DFT results

Al3Ta (space group No. 139), antisite mixing between the sublattices, D0₂₂ structure, long-range order parameter S = 0.00, with 1 for perfect order and 0 for a random alloy; PBEsol (remark: a cell changed shape, which a film might not allow); minimum Ta–Ta nearest-neighbor distance 2.70 angstrom; closest Ta···Al contact 2.69 angstrom; minimum Al–Al nearest-neighbor distance 2.68 angstrom